Computed values

r2SCAN meta-GGA gives FeTaSc$_{2}$ in P4mm, #99 an imaginary dielectric function ε$_{2}$ (interband only) at 0.5 eV of 48, an imaginary dielectric function ε$_{2}$ (interband only) at 0.75 eV of 47, an imaginary dielectric function ε$_{2}$ (interband only) at 1 eV of 46, an imaginary dielectric function ε$_{2}$ (interband only) at 1.25 eV of 32, an imaginary dielectric function ε$_{2}$ (interband only) at 1.5 eV of 29 and an imaginary dielectric function ε$_{2}$ (interband only) at 2 eV of 16.

r2SCAN meta-GGA predicts that AgRhSrGe in P4/nmm, #129 has an imaginary dielectric function ε$_{2}$ (interband only) at 0.5 eV of 22, an imaginary dielectric function ε$_{2}$ (interband only) at 0.75 eV of 27, an imaginary dielectric function ε$_{2}$ (interband only) at 1 eV of 18, an imaginary dielectric function ε$_{2}$ (interband only) at 1.25 eV of 17, an imaginary dielectric function ε$_{2}$ (interband only) at 1.5 eV of 17 and an imaginary dielectric function ε$_{2}$ (interband only) at 2 eV of 12.

r2SCAN meta-GGA predicts that NiY$_{2}$Te in Cmcm, #63 has an imaginary dielectric function ε$_{2}$ (interband only) at 3 eV of 8.5 and an imaginary dielectric function ε$_{2}$ (interband only) at 5 eV of 8.1.

r2SCAN+rVV10 gives BaCaNi3 in P3m1 an imaginary dielectric function ε$_{2}$ (interband only) at 0.5 eV of 70, an imaginary dielectric function ε$_{2}$ (interband only) at 0.75 eV of 46, an imaginary dielectric function ε$_{2}$ (interband only) at 1 eV of 28, an imaginary dielectric function ε$_{2}$ (interband only) at 1.25 eV of 19, an imaginary dielectric function ε$_{2}$ (interband only) at 1.5 eV of 14 and an imaginary dielectric function ε$_{2}$ (interband only) at 2 eV of 11.

r2SCAN meta-GGA gives Ta3Nb4W2 in C2/m an imaginary dielectric function ε$_{2}$ (interband only) at 0.5 eV of 94, an imaginary dielectric function ε$_{2}$ (interband only) at 0.75 eV of 31, an imaginary dielectric function ε$_{2}$ (interband only) at 1 eV of 16, an imaginary dielectric function ε$_{2}$ (interband only) at 1.25 eV of 13, an imaginary dielectric function ε$_{2}$ (interband only) at 1.5 eV of 14 and an imaginary dielectric function ε$_{2}$ (interband only) at 2 eV of 19.

r2SCAN meta-GGA predicts that GaCu$_{3}$Ni$_{2}$ in Cmcm, #63 has an imaginary dielectric function ε$_{2}$ (interband only) at 0.5 eV of 67, an imaginary dielectric function ε$_{2}$ (interband only) at 0.75 eV of 46, an imaginary dielectric function ε$_{2}$ (interband only) at 1 eV of 38, an imaginary dielectric function ε$_{2}$ (interband only) at 1.25 eV of 30, an imaginary dielectric function ε$_{2}$ (interband only) at 1.5 eV of 23 and an imaginary dielectric function ε$_{2}$ (interband only) at 2 eV of 17.

r2SCAN meta-GGA predicts that Hf2ZrBi in P21/m has an imaginary dielectric function ε$_{2}$ (interband only) at 3 eV of 15 and an imaginary dielectric function ε$_{2}$ (interband only) at 5 eV of 11.

r2SCAN meta-GGA gives TlEr in Pm-3m, #221 an imaginary dielectric function ε$_{2}$ (interband only) at 0.5 eV of 17, an imaginary dielectric function ε$_{2}$ (interband only) at 0.75 eV of 35, an imaginary dielectric function ε$_{2}$ (interband only) at 1 eV of 48, an imaginary dielectric function ε$_{2}$ (interband only) at 1.25 eV of 38, an imaginary dielectric function ε$_{2}$ (interband only) at 1.5 eV of 28 and an imaginary dielectric function ε$_{2}$ (interband only) at 2 eV of 25.

r2SCAN meta-GGA gives Fe5Pt in Cmmm an imaginary dielectric function ε$_{2}$ (interband only) at 3 eV of 14 and an imaginary dielectric function ε$_{2}$ (interband only) at 5 eV of 6.3.

r2SCAN+rVV10 gives Y$_{2}$TeSe in R3m, #160 an imaginary dielectric function ε$_{2}$ (interband only) at 3 eV of 4.4 and an imaginary dielectric function ε$_{2}$ (interband only) at 5 eV of 6.7.

r2SCAN meta-GGA gives Zn$_{2}$Rh$_{2}$LaB in P4/mmm, #123 an imaginary dielectric function ε$_{2}$ (interband only) at 0.5 eV of 48, an imaginary dielectric function ε$_{2}$ (interband only) at 0.75 eV of 34, an imaginary dielectric function ε$_{2}$ (interband only) at 1 eV of 36, an imaginary dielectric function ε$_{2}$ (interband only) at 1.25 eV of 29, an imaginary dielectric function ε$_{2}$ (interband only) at 1.5 eV of 19 and an imaginary dielectric function ε$_{2}$ (interband only) at 2 eV of 17.

r2SCAN meta-GGA predicts that AlHf$_{4}$Sc in C2/m, #12 has an imaginary dielectric function ε$_{2}$ (interband only) at 0.5 eV of 100, an imaginary dielectric function ε$_{2}$ (interband only) at 0.75 eV of 63, an imaginary dielectric function ε$_{2}$ (interband only) at 1 eV of 43, an imaginary dielectric function ε$_{2}$ (interband only) at 1.25 eV of 33, an imaginary dielectric function ε$_{2}$ (interband only) at 1.5 eV of 28 and an imaginary dielectric function ε$_{2}$ (interband only) at 2 eV of 20.

r2SCAN meta-GGA gives Pd$_{5}$Ir in Cmmm, #65 an imaginary dielectric function ε$_{2}$ (interband only) at 0.5 eV of 175, an imaginary dielectric function ε$_{2}$ (interband only) at 0.75 eV of 102, an imaginary dielectric function ε$_{2}$ (interband only) at 1 eV of 59, an imaginary dielectric function ε$_{2}$ (interband only) at 1.25 eV of 43, an imaginary dielectric function ε$_{2}$ (interband only) at 1.5 eV of 34 and an imaginary dielectric function ε$_{2}$ (interband only) at 2 eV of 23.

r2SCAN meta-GGA predicts that Ga$_{3}$RuY$_{3}$Si$_{2}$ in P-62m, #189 has an imaginary dielectric function ε$_{2}$ (interband only) at 0.5 eV of 15, an imaginary dielectric function ε$_{2}$ (interband only) at 0.75 eV of 21, an imaginary dielectric function ε$_{2}$ (interband only) at 1 eV of 18, an imaginary dielectric function ε$_{2}$ (interband only) at 1.25 eV of 21, an imaginary dielectric function ε$_{2}$ (interband only) at 1.5 eV of 21 and an imaginary dielectric function ε$_{2}$ (interband only) at 2 eV of 18.

r2SCAN meta-GGA gives PdIrZr$_{6}$ in I4/mmm, #139 an imaginary dielectric function ε$_{2}$ (interband only) at 0.5 eV of 88, an imaginary dielectric function ε$_{2}$ (interband only) at 0.75 eV of 72, an imaginary dielectric function ε$_{2}$ (interband only) at 1 eV of 46, an imaginary dielectric function ε$_{2}$ (interband only) at 1.25 eV of 40, an imaginary dielectric function ε$_{2}$ (interband only) at 1.5 eV of 35 and an imaginary dielectric function ε$_{2}$ (interband only) at 2 eV of 24.

r2SCAN meta-GGA gives ZnVTi$_{2}$N in P4/mmm, #123 an imaginary dielectric function ε$_{2}$ (interband only) at 0.5 eV of 44, an imaginary dielectric function ε$_{2}$ (interband only) at 0.75 eV of 27, an imaginary dielectric function ε$_{2}$ (interband only) at 1 eV of 26, an imaginary dielectric function ε$_{2}$ (interband only) at 1.25 eV of 24, an imaginary dielectric function ε$_{2}$ (interband only) at 1.5 eV of 30 and an imaginary dielectric function ε$_{2}$ (interband only) at 2 eV of 23.

r2SCAN meta-GGA predicts that Sr7La in Fm-3m has an imaginary dielectric function ε$_{2}$ (interband only) at 3 eV of 2.2 and an imaginary dielectric function ε$_{2}$ (interband only) at 5 eV of 2.5.

r2SCAN meta-GGA predicts that TaCoPd in Cmcm has an imaginary dielectric function ε$_{2}$ (interband only) at 0.5 eV of 30, an imaginary dielectric function ε$_{2}$ (interband only) at 0.75 eV of 33, an imaginary dielectric function ε$_{2}$ (interband only) at 1 eV of 27, an imaginary dielectric function ε$_{2}$ (interband only) at 1.25 eV of 22, an imaginary dielectric function ε$_{2}$ (interband only) at 1.5 eV of 24 and an imaginary dielectric function ε$_{2}$ (interband only) at 2 eV of 27.

r2SCAN+rVV10 predicts that Cs2Lu2Sb2S in I4/mmm has an imaginary dielectric function ε$_{2}$ (interband only) at 3 eV of 8.3 and an imaginary dielectric function ε$_{2}$ (interband only) at 5 eV of 6.7.

r2SCAN meta-GGA gives Zr$_{3}$Hf$_{5}$ in Pmm2, #25 an imaginary dielectric function ε$_{2}$ (interband only) at 3 eV of 19 and an imaginary dielectric function ε$_{2}$ (interband only) at 5 eV of 7.1.

r2SCAN meta-GGA gives PdRh$_{2}$Fe$_{3}$ in P4/mmm, #123 an imaginary dielectric function ε$_{2}$ (interband only) at 3 eV of 20 and an imaginary dielectric function ε$_{2}$ (interband only) at 5 eV of 6.3.

r2SCAN meta-GGA gives Zr6AuN4 in Cmcm an imaginary dielectric function ε$_{2}$ (interband only) at 0.5 eV of 84, an imaginary dielectric function ε$_{2}$ (interband only) at 0.75 eV of 51, an imaginary dielectric function ε$_{2}$ (interband only) at 1 eV of 37, an imaginary dielectric function ε$_{2}$ (interband only) at 1.25 eV of 27, an imaginary dielectric function ε$_{2}$ (interband only) at 1.5 eV of 23 and an imaginary dielectric function ε$_{2}$ (interband only) at 2 eV of 17.

r2SCAN meta-GGA predicts that Ga$_{3}$NiSr$_{4}$ in Pmm2, #25 has an imaginary dielectric function ε$_{2}$ (interband only) at 3 eV of 6.0 and an imaginary dielectric function ε$_{2}$ (interband only) at 5 eV of 4.0.

r2SCAN meta-GGA gives Ag$_{8}$Pd$_{4}$Sr in I4/mmm, #139 an imaginary dielectric function ε$_{2}$ (interband only) at 3 eV of 8.6 and an imaginary dielectric function ε$_{2}$ (interband only) at 5 eV of 3.7.

r2SCAN meta-GGA gives Fe5Co3 in I4/mmm an imaginary dielectric function ε$_{2}$ (interband only) at 0.5 eV of 26, an imaginary dielectric function ε$_{2}$ (interband only) at 0.75 eV of 33, an imaginary dielectric function ε$_{2}$ (interband only) at 1 eV of 39, an imaginary dielectric function ε$_{2}$ (interband only) at 1.25 eV of 23, an imaginary dielectric function ε$_{2}$ (interband only) at 1.5 eV of 22 and an imaginary dielectric function ε$_{2}$ (interband only) at 2 eV of 20.

r2SCAN meta-GGA predicts that Mg5Ir2AgIn2 in P4/mbm has an imaginary dielectric function ε$_{2}$ (interband only) at 0.5 eV of 75, an imaginary dielectric function ε$_{2}$ (interband only) at 0.75 eV of 47, an imaginary dielectric function ε$_{2}$ (interband only) at 1 eV of 47, an imaginary dielectric function ε$_{2}$ (interband only) at 1.25 eV of 39, an imaginary dielectric function ε$_{2}$ (interband only) at 1.5 eV of 26 and an imaginary dielectric function ε$_{2}$ (interband only) at 2 eV of 18.

r2SCAN meta-GGA predicts that Al$_{5}$Ru$_{6}$Mo in Cmmm, #65 has an imaginary dielectric function ε$_{2}$ (interband only) at 0.5 eV of 47, an imaginary dielectric function ε$_{2}$ (interband only) at 0.75 eV of 25, an imaginary dielectric function ε$_{2}$ (interband only) at 1 eV of 17, an imaginary dielectric function ε$_{2}$ (interband only) at 1.25 eV of 13, an imaginary dielectric function ε$_{2}$ (interband only) at 1.5 eV of 12 and an imaginary dielectric function ε$_{2}$ (interband only) at 2 eV of 18.

r2SCAN meta-GGA predicts that Sc$_{5}$As$_{4}$S in Immm, #71 has an imaginary dielectric function ε$_{2}$ (interband only) at 3 eV of 11 and an imaginary dielectric function ε$_{2}$ (interband only) at 5 eV of 8.4.

r2SCAN meta-GGA gives PtCa$_{3}$Ba in Pm-3m, #221 an imaginary dielectric function ε$_{2}$ (interband only) at 3 eV of 4.9 and an imaginary dielectric function ε$_{2}$ (interband only) at 5 eV of 3.1.

r2SCAN meta-GGA predicts that ZrRhGa2 in Cmcm has an imaginary dielectric function ε$_{2}$ (interband only) at 0.5 eV of 30, an imaginary dielectric function ε$_{2}$ (interband only) at 0.75 eV of 23, an imaginary dielectric function ε$_{2}$ (interband only) at 1 eV of 21, an imaginary dielectric function ε$_{2}$ (interband only) at 1.25 eV of 31, an imaginary dielectric function ε$_{2}$ (interband only) at 1.5 eV of 30 and an imaginary dielectric function ε$_{2}$ (interband only) at 2 eV of 16.

r2SCAN meta-GGA gives NaEuCoH6 in F-43m an imaginary dielectric function ε$_{2}$ (interband only) at 3 eV of 0.79 and an imaginary dielectric function ε$_{2}$ (interband only) at 5 eV of 2.7.

r2SCAN meta-GGA predicts that filled skutterudite Os$_{4}$NdSb$_{12}$ has an imaginary dielectric function ε$_{2}$ (interband only) at 3 eV of 21 and an imaginary dielectric function ε$_{2}$ (interband only) at 5 eV of 13.